Simulation summary

1. monoanion [SnF<sub>2</sub>(OH)]⁻ in water solution, trigonal pyramid, spin singlet: ωB97M-V/SMD//B3LYP-D4 with 12 explicit outer waters total charge on the outer waters from IAO population analysis -0.32 e
2. [Ni(C<sub>4</sub>H<sub>5</sub>O<sub>6</sub>)(H<sub>2</sub>O)<sub>4</sub>]+ in water, octahedral, triplet, ligand bound by 1 alcohol OH and 1 carboxyl O, protonated at alcohol O, carboxyl O and coordinated alcohol O; ligand, in any protonation state: L-tartrate: ωB97M-V/SMD//B3LYP-D4 with 12 explicit outer waters total charge on the outer waters from IAO population analysis 0.38 e
3. monoanion [Sb(H<sub>2</sub>SiO<sub>4</sub>)(OH)<sub>2</sub>(H<sub>2</sub>O)]⁻ in water solution, seesaw, singlet, ligand bound by 1 O, protonated at O ×2; ligand, in any protonation state: silicate: ωB97M-V/SMD//B3LYP-D4 with 12 explicit outer waters total charge on the outer waters from IAO population analysis -0.20 e
4. [InF(OH)(H<sub>2</sub>O)<sub>4</sub>]+ in water, octahedral coordination, spin singlet: ωB97M-V/SMD//B3LYP-D4 with 12 explicit outer waters total charge on the outer waters from IAO population analysis 0.42 e
5. aqueous [La(C2H6O7P2)(H2O)6]⁺, square antiprismatic, singlet, ligand bound by 2 phosphoryl O, protonated at alcohol O and phosphoryl O ×2; ligand, in any protonation state: 1-hydroxyethane-1,1-diphosphonate: ωB97M-V/SMD//B3LYP-D4 with 12 explicit outer waters total charge on the outer waters from IAO population analysis 0.35 e
6. aqueous [Ru(C7H4O3)(H2O)4]⁺, octahedral, doublet, ligand bound by 1 carboxyl O and 1 phenolic O; ligand, in any protonation state: salicylate: ωB97M-V/SMD//B3LYP-D4 with 12 explicit outer waters total charge on the outer waters from IAO population analysis 0.45 e
7. uncharged aqueous species [B(H<sub>2</sub>PO<sub>4</sub>)(OH)<sub>2</sub>(H<sub>2</sub>O)], tetrahedral, singlet, ligand bound by 1 phosphoryl O, protonated at phosphoryl O ×2; ligand, in any protonation state: phosphate: ωB97M-V/SMD//B3LYP-D4 with 12 explicit outer waters total charge on the outer waters from IAO population analysis 0.26 e
8. [Hg(NH<sub>2</sub>OH)(H<sub>2</sub>O)<sub>5</sub>]²⁺ in aqueous solution, octahedral, singlet, ligand bound by 1 amine N, protonated at O on N; ligand, in any protonation state: hydroxylamine: ωB97M-V/SMD//B3LYP-D4 with 12 explicit outer waters total charge on the outer waters from IAO population analysis 0.53 e
9. [Ir(NH<sub>3</sub>)(OH)(H<sub>2</sub>O)<sub>4</sub>]²⁺ in aqueous solution, octahedral coordination, spin singlet: ωB97M-V/SMD//B3LYP-D4 with 12 explicit outer waters total charge on the outer waters from IAO population analysis 0.52 e
10. [ZnBr(H<sub>2</sub>O)<sub>5</sub>]+ in water, octahedral coordination, spin singlet: ωB97M-V/SMD//B3LYP-D4 with 12 explicit outer waters total charge on the outer waters from IAO population analysis 0.38 e
11. [Zn(C<sub>2</sub>H<sub>8</sub>N<sub>2</sub>)(OH)(H<sub>2</sub>O)<sub>3</sub>]+ in water, octahedral, singlet, ligand bound by 2 amine N; ligand, in any protonation state: ethylenediamine: ωB97M-V/SMD//B3LYP-D4 with 12 explicit outer waters total charge on the outer waters from IAO population analysis 0.03 e
12. aqueous [Cu(NH3)(OH)], linear, singlet: ωB97M-V/SMD//B3LYP-D4 with 12 explicit outer waters total charge on the outer waters from IAO population analysis -0.16 e
13. aqueous [ZrF5(H2O)]⁻, octahedral, singlet: ωB97M-V/SMD//B3LYP-D4 with 12 explicit outer waters total charge on the outer waters from IAO population analysis -0.03 e
14. uncharged aqueous species [HfCl<sub>3</sub>(OH)(H<sub>2</sub>O)<sub>2</sub>], octahedral coordination, spin singlet: ωB97M-V/SMD//B3LYP-D4 with 12 explicit outer waters total charge on the outer waters from IAO population analysis 0.37 e
15. [Ru(C<sub>3</sub>H<sub>6</sub>NO<sub>3</sub>)(H<sub>2</sub>O)<sub>4</sub>]²⁺ in aqueous solution, octahedral, doublet, ligand bound by 1 amine N and 1 carboxyl O, protonated at alcohol O; ligand, in any protonation state: L-serinate: ωB97M-V/SMD//B3LYP-D4 with 12 explicit outer waters total charge on the outer waters from IAO population analysis 0.61 e
16. [Ru(NH<sub>3</sub>)<sub>3</sub>(OH)(H<sub>2</sub>O)<sub>2</sub>]²⁺ in aqueous solution, octahedral, S = 1/2: ωB97M-V/SMD//B3LYP-D4 with 12 explicit outer waters total charge on the outer waters from IAO population analysis 0.31 e
17. monoanion [VO<sub>2</sub>(C<sub>6</sub>H<sub>5</sub>O<sub>2</sub>)(OH)]⁻ in water solution, tetrahedral, singlet, ligand bound by 1 phenolic O, protonated at phenolic O; ligand, in any protonation state: catecholate: ωB97M-V/SMD//B3LYP-D4 with 12 explicit outer waters total charge on the outer waters from IAO population analysis -0.13 e
18. aqueous [IrCl4(H2O)2], octahedral, doublet: ωB97M-V/SMD//B3LYP-D4 with 12 explicit outer waters total charge on the outer waters from IAO population analysis 0.37 e
19. aqueous [In(C<sub>6</sub>H<sub>15</sub>NO<sub>3</sub>)(H<sub>2</sub>O)<sub>3</sub>]³⁺ ion, capped octahedral, singlet, ligand bound by 3 alcohol OH and 1 amine N, protonated at coordinated alcohol O ×3; ligand, in any protonation state: triethanolamine: ωB97M-V/SMD//B3LYP-D4 with 12 explicit outer waters total charge on the outer waters from IAO population analysis 0.73 e
20. uncharged aqueous species [Ni(C<sub>4</sub>H<sub>5</sub>NO<sub>4</sub>)(H<sub>2</sub>O)<sub>3</sub>], octahedral, triplet, ligand bound by 1 amine N and 2 carboxyl O; ligand, in any protonation state: L-aspartate: ωB97M-V/SMD//B3LYP-D4 with 12 explicit outer waters total charge on the outer waters from IAO population analysis 0.02 e
21. [Fe(C<sub>3</sub>H<sub>4</sub>N<sub>2</sub>)(OH)(H<sub>2</sub>O)<sub>4</sub>]²⁺ in aqueous solution, octahedral, sextet, ligand bound by 1 ring N, protonated at ring N; ligand, in any protonation state: pyrazole: ωB97M-V/SMD//B3LYP-D4 with 12 explicit outer waters total charge on the outer waters from IAO population analysis 0.58 e
22. aqueous [Y(C5H7O2)(H2O)6]²⁺, dodecahedral, singlet, ligand bound by 2 carbonyl O; ligand, in any protonation state: acetylacetonate: ωB97M-V/SMD//B3LYP-D4 with 12 explicit outer waters total charge on the outer waters from IAO population analysis 0.43 e
23. aqueous [In(C2H4NO2)2(H2O)2]⁺, octahedral, singlet, ligand bound by 2 amine N and 2 carboxyl O; ligand, in any protonation state: glycinate: ωB97M-V/SMD//B3LYP-D4 with 12 explicit outer waters total charge on the outer waters from IAO population analysis 0.18 e
24. aqueous [Ca(C2H3O2)(H2O)6]⁺, dodecahedral, singlet, ligand bound by 2 carboxyl O; ligand, in any protonation state: acetate: ωB97M-V/SMD//B3LYP-D4 with 12 explicit outer waters total charge on the outer waters from IAO population analysis 0.32 e